{"formula": "Mg5ZnO6", "sg": "P4/mmm, tetragonal", "case": "+3% biaxial strain in (001), no Poisson relaxation", "xc": "DFT (PBEsol)", "E_strained − E_unstrained [meV atom⁻¹]": 17.82, "average in-plane normal stress (+ tensile, − compressive) [GPa]": 9.666}
{"formula": "rock-salt SrO", "case": "biaxial ε∥ = -0.8%, (001) plane", "xc": "DFT-LDA", "E_strained − E_unstrained [meV atom⁻¹]": 1.739, "average in-plane normal stress (+ tensile, − compressive) [GPa]": -2.001}
{"formula": "In4S2Te3Se", "sg": "P1, triclinic", "case": "biaxial ε∥ = +1%, (010) plane", "xc": "DFT (PBEsol)", "E_strained − E_unstrained [meV atom⁻¹]": 0.681, "average in-plane normal stress (+ tensile, − compressive) [GPa]": 0.345}
{"formula": "Ba2MgInZn2Ga4", "sg": "C222, orthorhombic", "case": "-1.5% biaxial strain in (001), no Poisson relaxation", "xc": "r²SCAN+rVV10+SOC", "E_strained − E_unstrained [meV atom⁻¹]": 4.286, "average in-plane normal stress (+ tensile, − compressive) [GPa]": -2.050}
{"formula": "Ta2W2Mo", "sg": "I4mm, tetragonal", "case": "+3% strain along [100], no Poisson relaxation", "xc": "SevenNet-l3i5 (machine-learned potential)", "E_strained − E_unstrained [meV atom⁻¹]": 14.43, "uniaxial stress (+ tensile, − compressive) [GPa]": 8.774}
{"formula": "double perovskite Ba2ScSbO6", "case": "+2.25% biaxial strain in (001), no Poisson relaxation", "xc": "DFT (PBEsol)", "E_strained − E_unstrained [meV atom⁻¹]": 14.64, "average in-plane normal stress (+ tensile, − compressive) [GPa]": 7.139}
{"formula": "HfMoSi2C4", "sg": "P3m1, trigonal", "case": "biaxial ε∥ = +1%, (0001) plane", "xc": "r2SCAN meta-GGA", "E_strained − E_unstrained [meV atom⁻¹]": 3.112, "average in-plane normal stress (+ tensile, − compressive) [GPa]": 3.922}
{"formula": "Cu2GeS3", "sg": "Imm2", "case": "-2.25% uniaxial strain along [010]", "xc": "MACE-MPA-0 (machine-learned potential)", "E_strained − E_unstrained [meV atom⁻¹]": 2.738, "uniaxial stress (+ tensile, − compressive) [GPa]": -2.079}
{"formula": "InSiS3", "sg": "P-31m, trigonal", "case": "+1% biaxial strain in (0001), no Poisson relaxation", "xc": "PET-MAD-S 1.6+D3(BJ) (machine-learned potential)", "E_strained − E_unstrained [meV atom⁻¹]": 2.131, "average in-plane normal stress (+ tensile, − compressive) [GPa]": 1.541}
{"formula": "Li2TaBiO6", "sg": "R3, rhombohedral", "case": "biaxial ε∥ = +1.5%, (0001) plane", "xc": "MS1", "E_strained − E_unstrained [meV atom⁻¹]": 2.901, "average in-plane normal stress (+ tensile, − compressive) [GPa]": 3.220}
{"formula": "wurtzite BeO", "sg": "P63mc, hexagonal", "case": "biaxial ε∥ = +2%, (10-10) plane", "xc": "Tersoff (force field)", "E_strained − E_unstrained [meV atom⁻¹]": 9.204, "average in-plane normal stress (+ tensile, − compressive) [GPa]": 9.642}
{"formula": "SiGe", "sg": "P3m1", "case": "+4.5% biaxial strain in the (0001) plane, other dimensions held", "xc": "DFT (PBEsol)", "E_strained − E_unstrained [meV atom⁻¹]": 50.47, "average in-plane normal stress (+ tensile, − compressive) [GPa]": 7.474}
{"formula": "RbY2InS4", "sg": "P-6m2", "case": "+2% biaxial strain in the (11-20) plane, other dimensions held", "xc": "DFT (PBEsol)", "E_strained − E_unstrained [meV atom⁻¹]": 6.897, "average in-plane normal stress (+ tensile, − compressive) [GPa]": 2.077}
{"formula": "Na2CdSTe", "sg": "P3m1, trigonal", "case": "under +1.12% shear between [1-100] and [0001]", "xc": "r2SCAN meta-GGA", "E_strained − E_unstrained [meV atom⁻¹]": 0.154, "σ_shear [GPa]": 0.167}
{"formula": "Nb3Au", "sg": "Pm-3n, cubic", "case": "biaxial ε∥ = +3%, (111) plane", "xc": "PET-OMat-S (machine-learned potential)", "E_strained − E_unstrained [meV atom⁻¹]": 9.602, "average in-plane normal stress (+ tensile, − compressive) [GPa]": 3.606}
{"formula": "Li2TiN2", "sg": "P-3m1, trigonal", "case": "uniaxial strain ε = +1.2% along [1-100]", "xc": "rev-vdW-DF2", "E_strained − E_unstrained [meV atom⁻¹]": 1.315, "uniaxial stress (+ tensile, − compressive) [GPa]": 3.917}